Computed values

Compound; Space group; System; Theory; Remark; Result
GaAlAs2 (P-4m2) at a substitutional Zn doping level of 1.4×10²¹/cm³ (12.5% of Ga positions); -; ordered alloy supercell, periodic charge-neutral doping, pristine r2SCAN lattice constants, SOC not included; LAK on r²SCAN geometries; not checked against measurements; "dopant-induced shift of the lowest CBM sublevel 0.069 eV; Bloch spectral weight of the lowest-lying level of the split CB edge 50 %; change in energy on doping of the second-lowest level arising from the conduction band edge splitting 0.286 eV; spectral weight of the second-lowest CBM-derived level 45 %"
cubic hafnium nitride (HfN); No. 225; copper atoms randomly occupying hafnium lattice sites, concentration 6% on the hafnium sublattice, 2.9 per 100 sites overall; DFT (PBEsol); -; "typical spacing from one copper atom to the closest other copper atom 4.46 Å; typical dNN(Cu→Hf) 2.79 Å; typical dNN(Cu→N) 2.05 Å; typical spacing from one hafnium atom to the closest other hafnium atom 3.13 Å; typical dNN(Hf→N) 2.22 Å; typical spacing from one nitrogen atom to the closest other nitrogen atom 3.11 Å"
aqueous oxidation of the Si-Si bond of SiH2-SiH2 in the ring SiH2(SiH2)4 (a cluster model of amorphous silicon) by H2O2; -; 3 additional explicit water molecules, 1 M etchant, stepwise oxidation; PBE0-D3(BJ)/SMD//B3LYP-D4; "this method missed its lab check; the change with temperature is unreliable"; log10 of the Eyring rate constant per bond (s⁻¹) at 80 °C and 1 M etchant -6.1
CO on F/H-terminated AlN(10-10) (one F atop every surface Al, one H atop every surface N); -; coverage 1.08 × 10¹⁴ cm⁻², molecular state; r²SCAN+rVV10; -; "adsorption-induced deformation energy of the surface 0.01 eV; adsorbate distortion energy 0.00 eV; interaction energy (E_int) of the distorted fragments, adsorbate and surface -0.27 eV; non-local van der Waals contribution to the adsorption energy -0.10 eV; zero-point vibrational energy difference upon adsorption 0.03 eV; highest adsorbate harmonic frequency 2218 cm⁻¹"
cyclo[C(CH3)(SiCl)CHCHCHCH](ads) → MeCp(ads) + SiCl(ads) on ZrSi2(021) with Si termination (c < a < b setting); -; -; r²SCAN+rVV10//rev-vdW-DF2; the same calculation in rev-vdW-DF2 missed its lab check; energy barrier for the surface reaction from the adsorbed initial state 0.25 eV
bilayer of HfSSe (S-Hf-Se from the bottom) on GaSe sliding from AbbA BaC to AbbA CbA stacking; -; sites labeled bottom to top, uppercase for anions and lowercase for cations, strained to the same lattice parameter; rev-vdW-DF2; not checked against measurements; "lattice parameter 3.728 Å; change in the electrostatic potential step (top vacuum minus bottom vacuum) 26.0 mV; reversible 2D polarisation P⊥ (half the absolute change in perpendicular dipole moment per unit area) 0.115 pC/m"
alpha-Al2O3; -; defect pair of Al-site C and O-site Cl, defect charge +1, C1 point symmetry; RPBE at r²SCAN's lattice; -; minimum C-O bond distance at the defect site 1.365 Å
low quartz (SiO2); -; defect pair of Si-site B and Si-site Ge, net spin moment: 1 μB for charge -2, 0 μB for charge -3, metastable defect configuration for charge -3; HISS; "one charge is never the lowest (negative U); the pair isn't bound at some charges; an unsure charge correction; such values missed their lab check"; "E_opt (vertical), electron photoionization to the conduction band from charge -3 3.22 eV; photon energy of vertical emission on hole capture at charge -3, if radiative 5.75 eV"
atomic H adsorbed on Ni/Si-terminated NiSi(111) precovered with 1.9 dmap per nm²; -; 1.54 nm² cell, dmap: 1-dimethylamino-2-propoxide; rev-vdW-DF2; the layer rearranges into a lower form than its reference; shortest H–Si bond length between adsorbate and surface 1.51 Å
gaseous GaMe2(NH2); -; name: amidodimethylgallium; binary-encounter-Bethe (BEB) theory on G0W0 levels//ωB97X-D3(BJ); not checked against measurements; "electron-impact TICS at 70 eV 12.5 Å²; electron-impact TICS at 100 eV 12.2 Å²; electron-impact TICS at 200 eV 9.92 Å²; electron-impact TICS at 500 eV 6.07 Å²; electron-impact TICS at 1000 eV 3.79 Å²"
Mg/Nb co-substituted Pca2₁ ZrO2 (Mg on 6.25% of cation sites, Nb on 12.5% of cation sites); -; stress-free, one Zr26Nb4Mg2O64 SQS, homogeneous ferroelectric reversal along the tetragonal-mediated path; r²SCAN+rVV10; "this method missed its lab check; real films switch at far lower fields"; "intrinsic coercive field from the maximum slope of the switching path, forward 6.8 MV/cm; intrinsic coercive field from the maximum slope of the switching path, backward 9.7 MV/cm"
InGaZnO4 (R3m) with Lu on 11.1% of the Zn sites (1.4×10²¹ cm⁻³); -; crystal with Ga and Zn in separate layers, periodic array of neutral dopants, at the undoped r2SCAN lattice, no spin-orbit coupling; LAK on r²SCAN geometries; the same calculation in HSE06 missed its lab check; "computed carrier-induced bandgap shift at matched electron density (undoped host, uniform neutralising background) 0.017 eV; optical bandgap increase of the undoped host with as many excess electrons in a homogeneous neutralizing background 1.343 eV; electron optical effective mass (undoped host, same electron concentration, jellium background) 0.465 mₑ; Drude plasma frequency of the pristine host with the same electron concentration and a uniform compensating background 2.01 eV"